tetragonal ILa2O4Yb (No. 123), U: 5, valence: 3 by r2SCAN+U, with Yb³⁺ and U = 5 eV => energy position of the topmost occupied 4f state from r²SCAN+U -3.7 eV, r2SCAN+U energy of the lowest unoccupied 4f state 2.5 eV
Eu(OH)3 (P63/m), U: 5, valence: 3 by r2SCAN+U, with Eu³⁺ and U = 5 eV => energy position of the topmost occupied 4f state from r²SCAN+U -3.6 eV, r2SCAN+U energy of the lowest unoccupied 4f state 2.3 eV
GdB5O9 (P1), U: 5, valence: 3 by r2SCAN+U, with Gd³⁺ and U = 5 eV => energy position of the topmost occupied 4f state from r²SCAN+U -5.7 eV, r2SCAN+U energy of the lowest unoccupied 4f state 6.2 eV
triclinic BEu2HO5 (No. 1), U: 5, valence: 3 by r2SCAN+U, with Eu³⁺ and U = 5 eV => energy position of the topmost occupied 4f state from r²SCAN+U -3.4 eV, r2SCAN+U energy of the lowest unoccupied 4f state 2.4 eV
monoclinic O4SbYb (No. 13), U: 5, valence: 3 by r2SCAN+U, with Yb³⁺ and U = 5 eV => energy position of the topmost occupied 4f state from r²SCAN+U -2.9 eV, r2SCAN+U energy of the lowest unoccupied 4f state 3.2 eV
LiTbMgHg4 (I-4m2), U: 5, valence: 3 by r2SCAN+U, with Tb³⁺ and U = 5 eV => energy position of the topmost occupied 4f state from r²SCAN+U -4.8 eV, r2SCAN+U energy of the lowest unoccupied 4f state 1.4 eV
monoclinic AlEuNaNbO6 (No. 8), U: 5, valence: 3 by r2SCAN+U, with Eu³⁺ and U = 5 eV => energy position of the topmost occupied 4f state from r²SCAN+U -4.5 eV, r2SCAN+U energy of the lowest unoccupied 4f state 1.2 eV
rhombohedral ClOYb (No. 166), U: 5, valence: 3 by r2SCAN+U, with Yb³⁺ and U = 5 eV => energy position of the topmost occupied 4f state from r²SCAN+U -3.2 eV, r2SCAN+U energy of the lowest unoccupied 4f state 2.8 eV